Simulation summary

S/Al(111) with 3.6 S atoms nm⁻² adsorbed on the originally clean surface, 0.83 nm² supercell; r²SCAN+rVV10 (remark: from a provisional projection); ICOHP_avg(S–Al) for fcc-hollow S adatoms each bound to 3 Al -4.34 eV; mean S–Al bond index ICOBI at the fcc adsorption site (added S coordinated by 3 Al) 0.63